Within r2SCAN meta-GGA, Al4 Rh1 (C2/c, no. 15) is found to have an average net Bader charge per Rh atom of -4.75 e and an average net Bader charge per Al atom of 1.19 e.
Hf1 Mg3 Pt4 (Pmma, no. 51) was studied in r2SCAN meta-GGA, where its width of the hyperbolic region equals 0.00 eV and its average interband dielectric loss factor ε″ over the 800–2500 nm band equals 44.
Within r2SCAN meta-GGA, Fe2 Mo1 Pt1 (I4̄m2, no. 119) is found to have an E_form of -0.05 eV/atom.
Within HSE06 hybrid DFT, La2CoPdO6 (R-3) is found to have a theoretical minimum direct band gap of 2.39 eV.
Within r2SCAN meta-GGA, Ag2 Y3 Zn1 (P4/mmm, no. 123) is found to have a stiffness matrix element C11 of 105 GPa, a stiffness matrix element C12 of 51.9 GPa, a stiffness matrix element C13 of 52.8 GPa, a stiffness matrix element C33 of 103 GPa, a stiffness matrix element C44 of 37.8 GPa and a stiffness matrix element C66 of 39.1 GPa.
Within r2SCAN meta-GGA, Bi1 Ca2 Pd5 Zn2 (P4/mbm, no. 127) is found to have a shortest Pd–Zn distance of 2.50 Å, a shortest Ca–Zn distance of 2.86 Å and a shortest Pd–Bi distance of 2.92 Å.
Within r2SCAN meta-GGA, Cl6 In1 Li1 Zn1 (P3̄1c, no. 163) is found to have an average Bader volume of Li of 4.1 Å³, an average Bader volume of Zn of 10.3 Å³, an average Bader volume of In of 13.5 Å³ and an average Bader volume of Cl of 28.9 Å³.
Within r2SCAN+rVV10, La1 S1 Sb1 (P4/nmm, no. 129) is found to have a La-5d N(E_F) per eV per La atom of 0.034, a La-4f N(E_F) per eV per La atom of 0.015, a Sb-5s N(E_F) per eV per Sb atom of 0.031, a Sb-5p N(E_F) per eV per Sb atom of 0.17 and a S-3p N(E_F) per eV per S atom of 0.007.
Hf1 Ir1 Zn1 (Cmcm, no. 63) was studied in r2SCAN meta-GGA, where its optical absorption per unit volume of a small spherical particle in water between 400 and 700 nm equals 16 μm²/μm³ and its optical absorption per unit volume of a small spherical particle in water between 700 and 1350 nm equals 6.7 μm²/μm³.
Within r2SCAN meta-GGA, NaCaF4 (C2/m) is found to have an electron effective mass m* of 3.20 m_e.
As1 Fr2 Li1 (Cmcm, no. 63) was studied in r2SCAN + spin-orbit coupling, where its spin splitting of the valence band equals 0.00 meV, its valence-band linear Rashba/Dresselhaus spin-splitting coefficient equals 0.00 eV Å, its energy separation of the spin-split conduction bands equals 0.00 meV and its spin-splitting coefficient α for conduction electrons equals 0.00 eV Å.
Ge2 Hf1 Pd7 (I4/mmm, no. 139) was studied in r2SCAN meta-GGA, where its B_0 equals 169 GPa.
B4 La1 Ti1 (P6/mmm, no. 191) was studied in r2SCAN meta-GGA, where its occupation n_2p per B atom equals 2.5 and its boron 2p band centre (filled states only, Fermi level at zero) equals -3.89 eV.
Within r2SCAN meta-GGA, K4W2O6S2·3H2O (C2/c) is found to have a B/G ratio of 2.62, a speed of sound (longitudinal) of 3.30 km/s, a transverse acoustic velocity of 1.66 km/s, an average sound speed v_avg of 1.86 km/s, a T_D of 218 K and a minimum lattice thermal conductivity of 0.57 W/m-K.
Cd1 Cl8 Ge2 Sn1 (P1̄, no. 2) was studied in r2SCAN+rVV10, where its hole effective mass at 9° from [011] equals 1.5 m_e, its hole effective mass at 19° from [011̄] equals 1.7 m_e and its effective mass of holes at 12° to the a-axis equals 2.9 m_e.
La2 Pt2 Te1 (I4/mmm, no. 139) was studied in r2SCAN+rVV10, where its La-site V_zz equals -6.73 ×10²¹ V/m², its EFG asymmetry parameter η at the La site equals 0.00, its La quadrupolar coupling constant C_Q (absolute value) equals 33.5 MHz, its highest NQR transition frequency for La equals 7.19 MHz, its Te-site V_zz equals 4.00 ×10²¹ V/m² and its EFG asymmetry parameter η at the Te site equals 0.00.
C3H13CaO11P (P21) was studied in r2SCAN+rVV10 shifted to the HSE06 gap, where its n(589 nm) at 37° from the a axis equals 1.52, its RI at 589 nm (along b) equals 1.54 and its principal index of refraction at λ = 589 nm with vibration direction 50° from c equals 1.55.
Within r2SCAN meta-GGA, Ga6 Mg1 Zn5 (P2/m, no. 10) is found to have a width of the hyperbolic region of 0.00 eV and an average interband dielectric loss factor ε″ over the 800–2500 nm band of 50.
Within r2SCAN meta-GGA, Hf1 Mn1 Zn17 (R3m, no. 160) is found to have an average Bader volume of Hf of 16.7 Å³, an average Bader volume of Mn of 15.6 Å³ and an average Bader volume of Zn of 14.6 Å³.
Ga9 Sc1 Zr2 (P4/mmm, no. 123) was studied in r2SCAN meta-GGA, where its nearest-neighbour Ga–Ga distance equals 2.87 Å, its shortest Sc–Ga distance equals 2.87 Å and its shortest Zr–Ga distance equals 2.88 Å.
Within r2SCAN meta-GGA, Cr1 Sb1 Se1 (P2₁3, no. 198) is found to have an E_form of -0.41 eV/atom.
La2CdCoO6 (R-3) was studied in r2SCAN+U, where its E_form equals -2.46 eV/atom.
Within r2SCAN+rVV10, Cl8 La1 Tl5 (I4̄, no. 82) is found to have a volume of 28.4 Å^3/atom.
GdRh3B (Pm-3m) was studied in r2SCAN meta-GGA, where its density of states at the Fermi level equals 0.44 per eV per atom.